Calculated properties

Calculations on Co<sub>3</sub>NiPd<sub>4</sub> (Pmm2) (-1% uniaxial strain along [010]) with HSE06 hybrid DFT yield a net moment of 1.08 μB/atom.

With DFT-LDA, we obtain for Sc5GeSeS4 (C2/m) a density of states within about 0.4 eV of the Fermi level of 0.227 states/eV per atom.

With r2SCAN+D3(BJ), we obtain for AgHgS (Ima2) a volume of 25.0 Å³/atom.

With AK13, we obtain for ordered Sn<sub>2.5</sub>Ge<sub>0.5</sub>N<sub>4</sub> (R-3m) a computed smallest direct gap of 0.826 eV.

With MS-B86bl, we obtain for Mo3Zn (Pm-3n) an energy of formation of 0.05 eV/atom.

Calculations on BaMo<sub>2</sub>O<sub>11</sub>Se<sub>2</sub> (Cmc2<sub>1</sub>) (+1.5% biaxial strain in the (010) plane) with HSE06@PBE yield a computed smallest direct gap of 4.264 eV.

With DFT (PBEsol), we obtain for AsTe (Fm-3m) (-1% uniaxial strain along [001]) a density of states within about 0.2 eV of the Fermi level of 0.496 states/eV per atom, a mean Fermi velocity of 15.65 10⁵ m/s, an energy relative to the unstrained cell of 1.100 meV/atom and a uniaxial stress, positive in tension of -1.548 GPa.

With DFT (PBEsol), we obtain for ordered MgSe<sub>0.125</sub>Te<sub>0.875</sub> (Fmm2) (+1.5% biaxial strain in the (100) plane, other dimensions held) a mean electron mass of 0.17 m_e.

With PET-OMat-S (machine-learned potential), we obtain for C<sub>3</sub>SiTi<sub>8</sub> (R-3m) a shear modulus (Hill average) of 41.10 GPa, a Young's modulus (Hill average) of 107.5 GPa, an elastic constant C11 of 220.5 GPa, an elastic constant C12 of 77.74 GPa, an elastic constant C13 of 33.80 GPa and an elastic constant C33 of 141.5 GPa.

With r2SCAN meta-GGA, we obtain for Co<sub>4</sub>ReY (F-43m) a spin polarisation near the Fermi level of -74.68 %.

With HSE12, we obtain for BaCuSi (P6<sub>3</sub>/mmc) a computed band gap of 0.00 eV.

With CAM-B3LYP, we obtain for KBaP (F-43m) a computed band gap of 4.25 eV.